First-principles data

r2SCAN+rVV10 run on unsupported 6-cation-layer HfO2 (001) slab cleaved from the tetragonal P42/nmc phase, Miller indices referred to a 3.6 × 3.6 × 5.2 Å cell, 2 HCl adsorbed per 25 Å² surface cell on each side (remark: the same calculation in HSE06 missed its lab check; sensitive to the arrangement of H; the k-mesh can miss a band edge) finished: ionisation energy (from the bulk band edge, mean of both faces) = 9.20 eV